DFT results

| Compound | System | Method | Remark | E_a (from the adsorbed state) [eV] | Transition state energy E_TS referenced to the free reactants [eV] | Reverse barrier [eV] |
|---|---|---|---|---|---|---|
| OH-terminated SiO2(101) (α-cristobalite, single silanols, 4.9 OH nm⁻²) | etch step (*O)2TiF2 + H2O(g) → (*O)TiF2(OH) + *OH (H2O breaking the Ti-O back bond; once the site has reacted with 1 HF; Ti in place of the reacting Si atom; the site also has a dative bond to *OH), supercell cross-section 1.63 nm² | RPBE//r²SCAN+rVV10 | r2SCAN+rVV10 missed its lab check on barriers | 0.92 | 0.82 | 0.41 |